crystal & case & method & remark & result \\
\hline
gaseous Nb(NtBu)H & name: (tert-butylimido)hydridoniobium & binary-encounter-Bethe (BEB) theory on G0W0 levels//ωB97X-D3(BJ) & not checked against measurements & total electron-impact ionization cross section at 8 eV 0.383 Å²; total electron-impact ionization cross section at 10 eV 1.21 Å²; total electron-impact ionization cross section at 12 eV 2.61 Å²; total electron-impact ionization cross section at 15 eV 5.39 Å²; total electron-impact ionization cross section at 20 eV 10.3 Å²; total electron-impact ionization cross section at 30 eV 16.4 Å² \\
gaseous Cr(CO)5(N2) & name: pentacarbonyl(dinitrogen)chromium & binary-encounter-Bethe (BEB) theory on G0W0 levels//ωB97X-D3(BJ) & not checked against measurements & total electron-impact ionization cross section at 8 eV 0.0127 Å²; total electron-impact ionization cross section at 10 eV 0.611 Å²; total electron-impact ionization cross section at 12 eV 1.21 Å²; total electron-impact ionization cross section at 15 eV 2.08 Å²; total electron-impact ionization cross section at 20 eV 5.64 Å²; total electron-impact ionization cross section at 30 eV 12.5 Å² \\
gaseous Nb(NtBu)Br & name: bromo(tert-butylimido)niobium & binary-encounter-Bethe (BEB) theory on G0W0 levels//ωB97X-D3(BJ) & not checked against measurements & total electron-impact ionization cross section at 8 eV 0.213 Å²; total electron-impact ionization cross section at 10 eV 0.873 Å²; total electron-impact ionization cross section at 12 eV 2.44 Å²; total electron-impact ionization cross section at 15 eV 5.80 Å²; total electron-impact ionization cross section at 20 eV 11.5 Å²; total electron-impact ionization cross section at 30 eV 18.8 Å² \\
gaseous WCp2H & name: bis(cyclopentadienyl)hydridotungsten & binary-encounter-Bethe (BEB) theory on G0W0 levels//ωB97X-D3(BJ) & not checked against measurements & total electron-impact ionization cross section at 8 eV 1.06 Å²; total electron-impact ionization cross section at 10 eV 2.55 Å²; total electron-impact ionization cross section at 12 eV 4.95 Å²; total electron-impact ionization cross section at 15 eV 8.96 Å²; total electron-impact ionization cross section at 20 eV 15.8 Å²; total electron-impact ionization cross section at 30 eV 25.1 Å² \\
gaseous Ir(EtCp)(C2H4)2 & name: (ethylcyclopentadienyl)bis(ethylene)iridium & binary-encounter-Bethe (BEB) theory on G0W0 levels//ωB97X-D3(BJ) & not checked against measurements & total electron-impact ionization cross section at 8 eV 0.187 Å²; total electron-impact ionization cross section at 10 eV 1.68 Å²; total electron-impact ionization cross section at 12 eV 3.89 Å²; total electron-impact ionization cross section at 15 eV 8.34 Å²; total electron-impact ionization cross section at 20 eV 16.7 Å²; total electron-impact ionization cross section at 30 eV 28.2 Å² \\
gaseous MoCp2 & name: bis(cyclopentadienyl)molybdenum & binary-encounter-Bethe (BEB) theory on G0W0 levels//ωB97X-D3(BJ) & not checked against measurements & total electron-impact ionization cross section at 8 eV 0.935 Å²; total electron-impact ionization cross section at 10 eV 2.69 Å²; total electron-impact ionization cross section at 12 eV 4.91 Å²; total electron-impact ionization cross section at 15 eV 8.83 Å²; total electron-impact ionization cross section at 20 eV 15.5 Å²; total electron-impact ionization cross section at 30 eV 24.6 Å² \\
gaseous SnEt2Cl & name: chlorodiethyltin & binary-encounter-Bethe (BEB) theory on G0W0 levels//ωB97X-D3(BJ) & not checked against measurements & total electron-impact ionization cross section at 8 eV 0.000577 Å²; total electron-impact ionization cross section at 10 eV 0.354 Å²; total electron-impact ionization cross section at 12 eV 1.23 Å²; total electron-impact ionization cross section at 15 eV 3.71 Å²; total electron-impact ionization cross section at 20 eV 8.62 Å²; total electron-impact ionization cross section at 30 eV 15.2 Å² \\
gaseous W(NH2)2 & name: diamidotungsten & binary-encounter-Bethe (BEB) theory on G0W0 levels//ωB97X-D3(BJ) & not checked against measurements; a ground state's spin is unsure & total electron-impact ionization cross section at 8 eV 0.166 Å²; total electron-impact ionization cross section at 10 eV 1.09 Å²; total electron-impact ionization cross section at 12 eV 2.41 Å²; total electron-impact ionization cross section at 15 eV 4.27 Å²; total electron-impact ionization cross section at 20 eV 7.06 Å²; total electron-impact ionization cross section at 30 eV 10.4 Å² \\
gaseous Cu(dmap) & name: (1-dimethylamino-2-propoxo)copper & binary-encounter-Bethe (BEB) theory on G0W0 levels//ωB97X-D3(BJ) & not checked against measurements & total electron-impact ionization cross section at 8 eV 0.0810 Å²; total electron-impact ionization cross section at 10 eV 0.611 Å²; total electron-impact ionization cross section at 12 eV 1.40 Å²; total electron-impact ionization cross section at 15 eV 3.41 Å²; total electron-impact ionization cross section at 20 eV 7.88 Å²; total electron-impact ionization cross section at 30 eV 14.7 Å² \\
gaseous Ir(PF3)4 & name: tetrakis(trifluorophosphine)iridium & binary-encounter-Bethe (BEB) theory on G0W0 levels//ωB97X-D3(BJ) & not checked against measurements & total electron-impact ionization cross section at 8 eV 0.00957 Å²; total electron-impact ionization cross section at 10 eV 0.273 Å²; total electron-impact ionization cross section at 12 eV 1.07 Å²; total electron-impact ionization cross section at 15 eV 2.48 Å²; total electron-impact ionization cross section at 20 eV 6.25 Å²; total electron-impact ionization cross section at 30 eV 15.1 Å² \\
gaseous V(NH2)3 & name: triamidovanadium & binary-encounter-Bethe (BEB) theory on Hartree-Fock orbitals with an ωB97M-V threshold & not checked against measurements & total electron-impact ionization cross section at 8 eV 0.0203 Å²; total electron-impact ionization cross section at 10 eV 0.159 Å² \\
gaseous Rh(EtCp)(CO)2 & name: dicarbonyl(ethylcyclopentadienyl)rhodium & binary-encounter-Bethe (BEB) theory on G0W0 levels//ωB97X-D3(BJ) & not checked against measurements & total electron-impact ionization cross section at 8 eV 0.122 Å²; total electron-impact ionization cross section at 10 eV 0.889 Å²; total electron-impact ionization cross section at 12 eV 2.27 Å²; total electron-impact ionization cross section at 15 eV 4.99 Å²; total electron-impact ionization cross section at 20 eV 11.1 Å²; total electron-impact ionization cross section at 30 eV 20.3 Å² \\
gaseous SbH2(NiPr2) & name: (diisopropylamido)dihydridoantimony & binary-encounter-Bethe (BEB) theory on Hartree-Fock orbitals with an ωB97M-V threshold & not checked against measurements & total electron-impact ionization cross section at 8 eV 0.0556 Å²; total electron-impact ionization cross section at 10 eV 0.625 Å²; total electron-impact ionization cross section at 12 eV 1.44 Å²; total electron-impact ionization cross section at 15 eV 3.61 Å²; total electron-impact ionization cross section at 20 eV 8.78 Å²; total electron-impact ionization cross section at 30 eV 16.3 Å² \\
gaseous PtMe3 & name: trimethylplatinum & binary-encounter-Bethe (BEB) theory on G0W0 levels//ωB97X-D3(BJ) & not checked against measurements & total electron-impact ionization cross section at 8 eV 0.0544 Å²; total electron-impact ionization cross section at 10 eV 0.495 Å²; total electron-impact ionization cross section at 12 eV 1.51 Å²; total electron-impact ionization cross section at 15 eV 3.68 Å²; total electron-impact ionization cross section at 20 eV 7.86 Å²; total electron-impact ionization cross section at 30 eV 13.3 Å² \\
gaseous LaH & name: lanthanum monohydride & binary-encounter-Bethe (BEB) theory on G0W0 levels//ωB97X-D3(BJ) & not checked against measurements; spin-contaminated & total electron-impact ionization cross section at 8 eV 2.38 Å²; total electron-impact ionization cross section at 10 eV 4.06 Å²; total electron-impact ionization cross section at 12 eV 5.59 Å²; total electron-impact ionization cross section at 15 eV 7.17 Å²; total electron-impact ionization cross section at 20 eV 8.59 Å²; total electron-impact ionization cross section at 30 eV 9.53 Å² \\
gaseous MoMe & name: methylmolybdenum & binary-encounter-Bethe (BEB) theory on G0W0 levels//ωB97X-D3(BJ) & not checked against measurements & total electron-impact ionization cross section at 8 eV 0.104 Å²; total electron-impact ionization cross section at 10 eV 1.13 Å²; total electron-impact ionization cross section at 12 eV 2.34 Å²; total electron-impact ionization cross section at 15 eV 4.11 Å²; total electron-impact ionization cross section at 20 eV 6.51 Å²; total electron-impact ionization cross section at 30 eV 9.22 Å² \\